Simulation summary

β-ZrF$_{4}$($\bar{1}$11) surface, reaction Zr(acac)2* + F* + Hacac(g) → Zr(acac)3* + HF(g) at a top Zr atom (originally bonded to 6 F), cell area 1.80 nm² by RPBE//r2SCAN+rVV10 (remark: not checked against measurements) → ΔE$_{rxn}$ for the ligand-uptake step 1.04 eV
fluorinated α-phase Al$_{2}$O$_{3}$(0001) with 15.3 F per square nanometre, reaction Al* + F* + HNMe2(g) → Al(NMe2)* + HF(g) at a top Al atom (originally bonded to 3 O and 3 F), cell area 1.37 nm² by RPBE//r2SCAN+rVV10 (remark: not checked against measurements) → ΔE$_{rxn}$ for the ligand-uptake step 2.78 eV
amorphous AlF3, reaction Al* + F* + SiH4(g) → AlH* + SiH3F(g) at a top Al atom (originally bonded to 5 F), 1.39 nm² cell by r2SCAN+rVV10 (remark: not checked against measurements; one site of one small amorphous model) → ΔE$_{rxn}$ for the ligand-uptake step 0.65 eV
chlorinated monoclinic HfO2(-111), with 9.2 Cl per nm², reaction Hf(acac)2* + Cl* + Hacac(g) → Hf(acac)3* + HCl(g) at a top Hf atom (originally bonded to 4 O and 3 Cl), 1.31 nm² cell by ωB97M-V//r2SCAN+rVV10 (remark: not checked against measurements; a state may be metastable; crowded by its periodic images; includes the strain of a crowded layer; may include a rearrangement of the surface) → ΔE$_{rxn}$ for the ligand-uptake step 0.15 eV
HfF$_{4}$(100) slab, reaction Hf(CH3)* + F* + CH4(g) → Hf(CH3)2* + HF(g) at a top Hf atom (originally bonded to 6 F), cell area 1.52 nm² by RPBE//r2SCAN+rVV10 (remark: not checked against measurements) → ΔE$_{rxn}$ for the ligand-uptake step 2.70 eV